{"compound": "SrMgRh4", "space_group": "F-43m", "system": "neutral Sr vacancy, 24-atom cell, from the pure elements", "method": "DFT-PBEsol", "defect formation energy [eV]": 2.91}
{"compound": "YSc2AlN4", "space_group": "Cmmm, orthorhombic", "method": "DFT-PBEsol", "calculated gap between filled and empty levels [eV]": 0.093}
{"compound": "MnCoPdNi", "space_group": "P42/mmc", "system": "Pt substituting for Co, 1 in 8", "method": "DFT-PBEsol", "substitution energy [eV]": -0.77}
{"compound": "2H-CuAlO2", "system": "In_Cu, 1 in 8", "method": "DFT-r2SCAN", "lattice constant a [Å]": 2.847, "lattice constant c [Å]": 11.58, "mean distance from the doped site to its 2 nearest neighbours [Å]": 2.159, "change in volume per atom [%]": 2.666}
{"compound": "Ag3CuIn4Te8", "space_group": "P-4, tetragonal", "system": "Ge_In (site 2 of 3), 1 in 8", "method": "r2SCAN+SOC", "remark": "doubtful: it includes the strain energy of another functional's geometry", "substitution energy [eV]": 1.61}
{"compound": "Cd5Hg3Te8", "space_group": "Cm", "system": "Al substituting for Hg (site 1 of 3), 1 in 6", "method": "DFT-HSE06", "calculated widest gap near the Fermi level [eV]": 0.673, "calculated gap between filled and empty levels [eV]": 0.000}
{"compound": "Y3GaN", "space_group": "Cmcm", "system": "neutral Y vacancy (14-fold site), 30-atom cell, from the pure elements", "method": "PET-MAD-S 1.6 (machine-learned potential)", "defect formation energy [eV]": 2.30}
{"compound": "Mn3WO6", "space_group": "R3", "system": "Fe substituting for Mn (site 2 of 3), 1 in 12", "method": "DFT-HSE06", "remark": "doubtful", "calculated widest gap near the Fermi level [eV]": 1.892}
{"compound": "(1 0 0) TaVO5 surface", "space_group": "P4/n, tetragonal", "system": "6.8 Å film", "method": "DFT-HSE06", "calculated band gap [eV]": 3.91}
{"compound": "Sc2PtPdGa4", "system": "(010) film, about 8 Å thick (on the ordered crystal's own axes)", "method": "HISS", "remark": "doubtful: this k-mesh is coarse for a metal", "work function [eV]": 4.44}
{"compound": "Cu3Au-type TiIr3", "system": "Rh_Ti, 1 in 8", "method": "HSE12s", "density of states within about 0.4 eV of the Fermi level [states/eV per atom]": 0.495}
{"compound": "Na2SnF6", "space_group": "P-31m", "system": "Hg substituting for Na, 1 in 6", "method": "MS-B86bl", "remark": "doubtful: it includes the strain energy of another functional's geometry", "substitution energy [eV]": 4.98}